DFT results

[r²SCAN] Nb3GaN(131) surface in Cmcm: surface energy σ = 2.12 J m-2